Computed values

compound  space group  case  method  work function [eV]
tetragonal Sn₂PtIrSr (100) surface  P4/nmm  top layer Sn2PtIrSr, then Sn2PtIrSr  r²SCAN  3.93
MnFeB2  Amm2  (001) surface, ending in Mn over B  r²SCAN  3.53
tetragonal Cu₂YO₄ (110) surface  I4₁/a  top layer O, then 2 Cu  r²SCAN  5.49
cubic double perovskite ReCrSr₂O₆ (100) surface  -  top layer Sr₂O₂, then CrReO₄  r²SCAN  2.02
cubic Ir₃Cr (100) surface  Pm-3m  top layer CrIr, then 2 Ir  r²SCAN  5.02
orthorhombic VTiP (100) surface  Pnma  top layer V, then 2 P  r²SCAN  3.37
tetragonal Pd₄S (101) surface  P-42₁c  top layer half a plane of Pd, then Pd  r²SCAN  4.64
hexagonal FeLa₃SiS₇ (11-20) surface  P6₃  top layer La, then La and S  r²SCAN  2.27
orthorhombic FeNbGe (011) surface  Amm2  top layer half a plane of Fe, then Ge  r²SCAN  4.29
orthorhombic CuY₂Ge₆ (011) surface  Amm2  top layer Ge, then Ge and Cu  r²SCAN  4.44
VW3  Fm-3m  (111) surface, ending in half a plane of V over W  r²SCAN  4.00
tetragonal RhTi₅Sb₂ (101) surface  I4/mcm  top layer half a plane of TiRh, then Ti  r²SCAN  3.60
cubic Al₂Sc₆N (111) surface  Fm-3m  top layer Sc₃Al, then N  r²SCAN  3.83
Ti2NbBi  P4/mmm  (110) surface, ending in Ti2NbBi over Ti2NbBi  r²SCAN  4.17
orthorhombic AgPtMg₄La₂ (001) surface  Amm2  top layer half a plane of La, then La, 2 Mg and Pt  r²SCAN  2.52
β-V₃S (001) surface  -  top layer VS, then 2 V  r²SCAN  3.80
tetragonal Pd₈Ge (110) surface  I4/mmm  top layer 3 Pd, then 3 Pd  r²SCAN  5.10
orthorhombic CuCoMg₄La₂ (102) surface  Amm2  top layer half a plane of La, then Mg  r²SCAN  3.11
tetragonal RhLaP (112) surface  I4₁md  top layer Rh, then La  r²SCAN  3.27
tetragonal Al₈PdY₂ (001) surface  P4/mmm  top layer 2 Al, then Y  r²SCAN  4.38
TbNi2B2C  I4/mmm  (101) surface, ending in Ni over B  r²SCAN  4.86
Ta6MoPt  I4/mmm  (001) surface, ending in 2 Ta over 2 Ta and 2 Ta  r²SCAN  3.88
tetragonal Cu₃Y₅ (101) surface  P4/mmm  top layer Cu, then Cu  r²SCAN  3.77
cubic RhMgDy₄ (100) surface  F-43m  top layer 2 Rh, then 2 Dy  r²SCAN  3.36